Simulation summary

rhombohedral AuSiAs (R3m, #160) (ε_[11-20] = -1.5%, uniaxial) was studied in GGA-PBEsol, where its lowest optical phonon frequency at Γ (imaginary shown as negative) equals 76.39 cm-1.

Within LDA, tetragonal Y<sub>2</sub>RuZn (P4/mmm, #123) is found to have a mean density of states in a window of roughly ±0.2 eV centred on E<sub>F</sub> of 0.660 states/eV per atom.